DFT results

Ge3Si3N8 (C2), neutral N vacancy (site 1 of 4), 28-atom cell, from the pure elements by rSCAN (remark: doubtful: it includes the strain energy of another functional's geometry) => formation energy 3.62 eV
Al2Ga2InAs5 (#8), neutral vacant arsenic site (Vac_As) (next to 4 Ga), 30-atom supercell, referenced to the pure elements by rev-vdW-DF2 (remark: doubtful: it includes the strain energy of another functional's geometry) => formation energy 2.73 eV
In2SbAs (#115), neutral vacant arsenic site (Vac_As), 32-atom supercell, referenced to the pure elements by r2SCAN+D3(BJ) (remark: doubtful: it includes the strain energy of another functional's geometry) => formation energy 2.64 eV
CuNaAs (#194), neutral vacant copper site (Vac_Cu), 24-atom supercell, referenced to the pure elements by LDA (remark: doubtful) => formation energy 1.06 eV